Calculated properties

compound, space group, system, functional, calculated band gap E_g [eV]
Co2 Fe1 Ir4 Mn1, "Pmmm, no. 47", 1/1 superlattice, vdW-DF-C09, 0.00